Computed values

| formula | symmetry | system | functional | remark | result |
|---|---|---|---|---|---|
| Ag2ZnSnS4 | I-42m | Sb atom occupying a Sn lattice site (Sb_Sn) | r²SCAN with HSE06 band edges | - | (0/+) level relative to the valence band maximum 0.79 eV; (0/+) level's depth below the conduction band minimum 0.55 eV; (-/0) level relative to the valence band maximum 1.22 eV; (-/0) level's depth below the conduction band minimum 0.13 eV |
| stannite Cu2ZnGeSe4 | I-42m | Cu on the Zn site (Cu_Zn) | r²SCAN with HSE06 band edges | - | (-/0) level relative to the valence band maximum 0.06 eV; (-/0) level's depth below the conduction band minimum 0.74 eV |
| Al2MoO6 | P42/mnm | H in an interstitial position (H_i) | DD-RSH-CAM | further charges may be stable | (0/+) level relative to the valence band maximum 2.33 eV; (0/+) level's depth below the conduction band minimum 0.71 eV |
| ordered ZnSe0.875S0.125 | F-43m | Fe atom occupying a Zn lattice site (Fe_Zn), 16e site (0.62, 0.62, 0.62) | r²SCAN with HSE06 band edges | - | (0/+) level relative to the valence band maximum 0.71 eV; (0/+) level's depth below the conduction band minimum 1.76 eV; (-/0) level relative to the valence band maximum 2.37 eV; (-/0) level's depth below the conduction band minimum 0.10 eV |
| beta-MgMoO4 | - | Fe atom occupying a Mg lattice site (Fe_Mg), 4i site at (0.2, 0, 0.36) | DD-RSH-CAM | - | (0/+) level relative to the valence band maximum 4.48 eV; (0/+) level's depth below the conduction band minimum 2.71 eV; (-/0) level relative to the valence band maximum 6.54 eV; (-/0) level's depth below the conduction band minimum 0.65 eV |
| Zn3BeSe4 | I-42m | Li on Zn's site, site 2a at 0 0 0 | r²SCAN with HSE06 band edges | - | (-/0) level relative to the valence band maximum 0.09 eV; (-/0) level's depth below the conduction band minimum 2.89 eV |
| ordered Mg0.25Cd0.75Te | Amm2 | vacancy on the Te sublattice (V_Te), 2b site (0.5, 0, 0.62) | r²SCAN+rVV10 with HSE06 band edges | further charges may be stable | (0/2+) level relative to the valence band maximum 0.92 eV; (0/2+) level's depth below the conduction band minimum 1.00 eV |
| SrHg2O2Cl2 | P21/c | vacancy on the O sublattice (V_O), 4e site (0.15, 0.68, 0.73) | DD-RSH-CAM | further charges may be stable | (0/2+) level relative to the valence band maximum 2.31 eV; (0/2+) level's depth below the conduction band minimum 1.96 eV |